Computed values

monoclinic Sc2Nb (C2/m, monoclinic)
functional: r²SCAN
ε_1 at 633 nm: -0.81
ε″(633 nm): 30

monoclinic Mo2Pt (C2/m, monoclinic)
functional: r²SCAN
ε_1 at 633 nm: -2.3
ε″(633 nm): 39

cubic NiRuZnGe (F-43m, cubic)
functional: r²SCAN
ε_1 at 633 nm: -2.0
ε″(633 nm): 20

Rh4Si3P (Pm)
functional: r²SCAN
ε_1 at 633 nm: 20
ε″(633 nm): 14

tetragonal CaYAgZn (P4mm, tetragonal)
functional: r²SCAN
ε_1 at 633 nm: -4.7
ε″(633 nm): 6.9

Mg2Rh2Zn (P4/mbm)
functional: r²SCAN
ε_1 at 633 nm: -1.8
ε″(633 nm): 16

orthorhombic La3Mg2Ga9 (Immm, orthorhombic)
functional: r²SCAN
ε_1 at 633 nm: -0.92
ε″(633 nm): 28

tetragonal Sc2MgPd2 (P4/mbm, tetragonal)
functional: r²SCAN
ε_1 at 633 nm: -6.3
ε″(633 nm): 12

monoclinic Ca3Zn2Si2 (C2/m, monoclinic)
functional: r²SCAN
ε_1 at 633 nm: 6.9
ε″(633 nm): 20

monoclinic Ba2PtAuZn (P2_1/m, monoclinic)
functional: r²SCAN
ε_1 at 633 nm: -2.2
ε″(633 nm): 11

Mg7Pd2Ga2 (C2/m)
functional: r²SCAN
ε_1 at 633 nm: -16
ε″(633 nm): 24

Mo2Al (P-3m1)
functional: r²SCAN
ε_1 at 633 nm: 14
ε″(633 nm): 23